Simulation summary

| compound | space group | case | theory | energy relative to the Imm2 ordering with 17% unlike pairs [meV atom⁻¹] |
|---|---|---|---|---|
| Ta₂AsP | Imm2 | ordering with Imm2 symmetry, 50% of pairs unlike | PET-OMat-S (machine-learned potential) | -2.826 |